First-principles data

Crystal & Case & Functional & Remark & log10 of the site-normalised net rate (s⁻¹) at 150 °C, parallel reactions not considered & log10 of the site-normalised net rate (s⁻¹) at 250 °C, parallel reactions not considered & log10 of the site-normalised net rate (s⁻¹) at 350 °C, parallel reactions not considered \\
\hline
bare Ru(0001) slab & reaction Si(OH)(OtBu)3 → C12H27O4Si* + H* (by O-H scission; Si(OH)(OtBu)3 = tris(tert-butoxy)(hydroxy)silane) at a full inhibitor layer of butanethiol (bound by BuSH → C4H9S* + ½ H2; 5.7 per nm²), 1.57 nm² cell, gas at 10 Pa & transition-state theory on rev-vdW-DF2//r2SCAN+rVV10 & not checked against measurements; a surface atom is drawn up, over an unknown barrier; from a constrained structure, not a true saddle; the final products' energy is unknown; with estimated vibrations & -84.1 & -68.5 & -57.8 \\
amorphous Si3N4 with 4.3 NH2 and 4.3 NH per nm² & reaction N-[C6H12BO2]* + HfCl4 → N-HfCl3* + [C6H12BO2]Cl at a full inhibitor layer of pinacolborane (bound by HBpin + H* → BC6H12O2* + H2; 1.7 per nm²), less one molecule per cell,, 1.16 nm² cell, gas at 10 Pa & transition-state theory on ωB97M-V//r2SCAN+rVV10 & not checked against measurements; its edge-sharing tetrahedra may be unusually reactive; one patch of a glass that a learned potential made; the slab has a lower form; with estimated vibrations & -14.3 & -9.0 & -5.5 \\
bare TiN(100) & reaction Mo(CO)6 → Mo(CO)5* + CO* at a full inhibitor layer of butylamine (bound by BuNH2 → C4H10N* + ½ H2; 5.6 per nm²), 1.78 nm² cell, gas at 10 Pa & transition-state theory on r2SCAN+rVV10 & not checked against measurements; from a constrained structure, not a true saddle; its electronic state is in doubt; the final products' energy is unknown; with estimated vibrations & -44.4 & -36.3 & -30.8 \\
bare Cu(111) slab & reaction [C8H17O3P]H* + RuO4 → [C8H17O3P]RuO3(OH)* at a full inhibitor layer of octylphosphonic acid (bound by OctPO3H2 → PC8H18O3* + ½ H2; 5.4 per nm²), less one molecule per cell,, 1.48 nm² cell, gas at 10 Pa & transition-state theory on rev-vdW-DF2//r2SCAN+rVV10 & not checked against measurements; from a constrained structure, not a true saddle; the rate leaves out the wait in a deeper state, so may be far too fast; the reference layer relaxed to a lower form; the top may be a constrained point on the way into the layer; with estimated vibrations & -1.5 & -1.1 & -1.2 \\